Calculations on C22H24N6O12Zn2 in P-1, No. 2 with r2SCAN+rVV10 yield an effective hole mass at 9 degrees from the direction perpendicular to the a–c plane of 19 m₀ and a hole effective mass mh* at 7° from the (001) normal of 42 m₀. Calculations on KLi2MnBr6 in P-1, No. 2 with r2SCAN+U+rVV10 yield an effective hole mass at 20 degrees from the direction perpendicular to the a–c plane of 3.0 m₀ and an effective hole mass along a direction 17° from the a axis of 14 m₀. With r²SCAN, we obtain for BaCu2Ge3O9·H2O in Cmcm, No. 63 a hole eff. mass (a direction) of 0.87 m₀. With r2SCAN+rVV10, we obtain for CsKPtBi2 in Pmma, No. 51 a m*h,b of 0.083 m₀, a mh* along c of 1.3 m₀ and a hole eff. mass (a direction) of 1.9 m₀. With r²SCAN, we obtain for GaP3O9 (gallium metaphosphate) in P21/c, No. 14 a hole effective mass at 4 degrees from the crystallographic c direction of 5.4 m₀, a m*h,b of 7.9 m₀ and a hole effective mass at 4 degrees from the direction perpendicular to the bc plane of 18 m₀. With r²SCAN, we obtain for GaRuO4 in P21/c, No. 14 a m*h,b of 1.9 m₀, an effective hole mass along a direction 12° from the a axis of 4.2 m₀ and a hole effective mass mh* at 12° from the (001) normal of 5.7 m₀. Calculations on C5H2N4 in Pca21, No. 29 with r2SCAN+rVV10 yield a m*h,b of 2.4 m₀, a mh* along c of 2.4 m₀ and a hole eff. mass (a direction) of 28 m₀. Calculations on In2GaNpCl6 in R3 with r2SCAN+rVV10 yield a mh* along c of 13 m₀. Calculations on SrGeIrO6 in P-31c, No. 163 with r²SCAN yield a mh* (ab plane) of 4.0 m₀ and a mh* along c of 5.9 m₀. Calculations on K2NaYBr6 in P21/c, No. 14 with r2SCAN+rVV10 yield a hole effective mass at 14 degrees from the crystallographic c direction of 4.8 m₀, a m*h,b of 9.9 m₀ and a hole effective mass at 14 degrees from the direction perpendicular to the bc plane of 12 m₀. Calculations on AgPbSeF in P4/nmm, No. 129 with r²SCAN yield a mh* (ab plane) of 0.51 m₀ and a mh* along c of 9.9 m₀. Calculations on C18H28N4O8 in P-1, No. 2 with r2SCAN+rVV10 yield a hole effective mass mh* at 17° from [010] of 6.8 m₀, a hole effective mass at 20 degrees from the direction perpendicular to the bc plane of 12 m₀ and a hole effective mass at 16° from [1−11] of 24 m₀. Calculations on Ba2VO4 in I4/mmm, No. 139 with r2SCAN+U yield a mh* (ab plane) of 2.4 m₀. With r2SCAN+U, we obtain for AgCoTeO6 in Cc a hole effective mass mh* at 14° from the (001) normal of 1.1 m₀, an effective hole mass along a direction 14° from the a axis of 2.7 m₀ and a m*h,b of 4.2 m₀. With r2SCAN+U, we obtain for Mg2NiWO6 in R3, No. 146 a mh* (ab plane) of 5.2 m₀ and a mh* along c of 6.6 m₀. Calculations on CsKPH in P3m1, No. 156 with r2SCAN+rVV10 yield a mh* (ab plane) of 2.8 m₀ and a mh* along c of 1.4 m₀.